| formula | symmetry | system | functional | remark | result |
|---|---|---|---|---|---|
| MgAg2 | - | (001) thin film, about 10 Å thick ({0001} on the underlying hexagonal axes), with Sn for the outermost Ag | DFT-PBE | - | DOS within ~0.2 eV of EF 0.327 states/eV per atom |
| Ta3WMo2 | Amm2 | - | DFT (r2SCAN) | - | DOS within ~0.2 eV of EF 0.667 states/eV per atom |
| Ni2B | I4/mcm | - | DFT (r2SCAN) | - | DOS within ~0.2 eV of EF 0.585 states/eV per atom |
| NaCl-type SnAs | - | - | WC | - | DOS within ~0.2 eV of EF 0.315 states/eV per atom; mean magnitude of the group velocity on the Fermi surface 15.04 10⁵ m/s |
| ZrMoSe2Te2 | Pm | - | DFT (r2SCAN) | - | DOS within ~0.2 eV of EF 0.537 states/eV per atom |
| L12 Fe3Pd | - | (111) surface, 8.6 Å film | DFT-PBEsol | - | DOS within ~0.2 eV of EF 1.225 states/eV per atom; degree of spin polarisation around EF -77.96 %; largest local spin magnetic moment μ_spin 2.891 μB |
| TiTaGe2 | Amm2 | (010) surface, 4.5 Å film | DFT-PBEsol | - | DOS within ~0.2 eV of EF 1.021 states/eV per atom |
| ZrHfSi2 | P2_1/m | - | DFT-PBEsol | - | DOS within ~0.2 eV of EF 0.239 states/eV per atom |
| TaNbC2 | P-6m2 | (11-20) surface, 4.6 Å film | DFT-PBEsol | - | DOS within ~0.2 eV of EF 0.596 states/eV per atom |
| Ti2NbN3 | I4/mmm | (001) surface, 6.4 Å film | DFT (r2SCAN) | - | DOS within ~0.2 eV of EF 0.328 states/eV per atom |
| WMo | Cmmm | (100) surface, 11.0 Å film | DFT-PBE | - | DOS within ~0.2 eV of EF 0.872 states/eV per atom |
| SnGeSe4 | P2/m | - | DFT (LDA) | doubtful | DOS within ~0.2 eV of EF 0.179 states/eV per atom |
| epsilon-Ti2N | P42/mnm | - | r2SCAN+rVV10 | - | DOS within ~0.2 eV of EF 0.448 states/eV per atom |
| PtNiSi2 | Pmn21 | (010) surface, 10.7 Å film | DFT-PBE | - | DOS within ~0.2 eV of EF 0.346 states/eV per atom |
| VSSe | P3m1 | 2D sheet, 2 layers | DFT-PBEsol | - | DOS within ~0.2 eV of EF 0.812 states/eV per atom |
| Heusler MnRh2Ge | Fm-3m | - | PW91 | - | DOS within ~0.2 eV of EF 0.483 states/eV per atom; mean magnitude of the group velocity on the Fermi surface 4.027 10⁵ m/s; degree of spin polarisation around EF 13.22 %; largest local spin magnetic moment μ_spin 3.808 μB |
| TaMn2Al | Fm-3m | (110) surface, 4.2 Å film | DFT (LDA) | - | DOS within ~0.2 eV of EF 0.887 states/eV per atom; degree of spin polarisation around EF -30.63 %; largest local spin magnetic moment μ_spin 1.661 μB |
| Ag2PdSn | Pmmn | (100) surface, 9.2 Å film | DFT-PBE | - | DOS within ~0.2 eV of EF 0.367 states/eV per atom |
| α-NiS | P63/mmc | (10-10) surface, 14.9 Å film | DFT-PBE | - | DOS within ~0.2 eV of EF 0.732 states/eV per atom |
| monoclinic CoGe | C2/m | (100) surface, 16.9 Å film | DFT (r2SCAN) | - | DOS within ~0.2 eV of EF 0.568 states/eV per atom |
| CuTiO2 | R-3m | - | DFT-PBEsol | - | DOS within ~0.2 eV of EF 0.555 states/eV per atom; mean magnitude of the group velocity on the Fermi surface 3.079 10⁵ m/s |
| Co3Ge2 | P-6m2 | - | DFT-PBE | - | DOS within ~0.2 eV of EF 0.853 states/eV per atom; degree of spin polarisation around EF -26.33 %; largest local spin magnetic moment μ_spin 0.812 μB |
| Au | Fm-3m | - | DFT-PBE | - | DOS within ~0.2 eV of EF 0.293 states/eV per atom; mean magnitude of the group velocity on the Fermi surface 13.28 10⁵ m/s |
| TiGeSi | - | (010) thin film, about 8 Å thick (on the ordered crystal's own axes), with Ta for the outermost Ge | DFT (LDA) | - | DOS within ~0.2 eV of EF 0.737 states/eV per atom |
| TaNb3N4 | Imm2 | (100) surface, 7.4 Å film | DFT (r2SCAN) | - | DOS within ~0.2 eV of EF 0.366 states/eV per atom |
| pyrite-type PdSe2 | - | (001) surface, 9.4 Å film | rev-vdW-DF2 | - | DOS within ~0.2 eV of EF 0.417 states/eV per atom |
| TiIrSi2 | Pmc2_1 | - | DFT-PBEsol | - | DOS within ~0.2 eV of EF 0.611 states/eV per atom |
| WRuO4 | Cmmm | - | DFT-PBEsol | - | DOS within ~0.2 eV of EF 0.461 states/eV per atom |
| C40 VSi2 | - | (0001) surface, 8.5 Å film | DFT (r2SCAN) | - | DOS within ~0.2 eV of EF 0.373 states/eV per atom; degree of spin polarisation around EF -12.84 %; largest local spin magnetic moment μ_spin 1.409 μB |
| MoO2 | - | (100) thin film, about 9 Å thick, with S for the outermost O | PW91 | - | DOS within ~0.2 eV of EF 0.400 states/eV per atom; degree of spin polarisation around EF -1.71 %; largest local spin magnetic moment μ_spin 1.557 μB |
| CoPtSi4 | R-3m | (11-20) surface, 7.8 Å film | DFT-PBEsol | - | DOS within ~0.2 eV of EF 0.423 states/eV per atom |
| TaMoS4 | Pm | - | PW91 | - | DOS within ~0.2 eV of EF 0.445 states/eV per atom |